Simulation summary

1. ordered YSb$_{0.5}$As$_{0.5}$ in P4/mmm: vdW-DF-C09 mixing energy relative to YSb and YAs in the Fm$\bar{3}$m structure 56.23 meV per atom